We ran MACE-MPA-0 (machine-learned potential) on 27R-SiC (uniaxial strain ε = +1.5% along [1-100]) and found that its E_strained − E_unstrained is 3.041 meV/atom and its σ (uniaxial, tension positive) is 6.181 GPa.

When hexagonal Mg6PdIn2 (P-62m, No. 189) is calculated with MACE-MPA-0 (machine-learned potential), the min. optical phonon freq. at Γ (imag. as negative) is 47.49 cm⁻¹.

When orthorhombic Ti2Rh2CoNi3 (Fmmm, No. 69) is calculated with GGA-PBEsol, the TiRhCo2–TiRhNi2 mixing energy (P4/mmm endmembers as reference) is 5.04 meV/atom, the Poisson's ratio (Hill) is 0.281, the polycrystalline longitudinal elastic wave velocity v_l is 6.368 km/s, the aggregate shear-wave velocity V_S is 3.513 km/s and the θ_D from elastic constants is 507.4 K.

When tetragonal In2GaAlSb4 (I-42m, No. 121) is calculated with B1WC, the calculated lowest direct band-gap energy E_dir is 0.730 eV.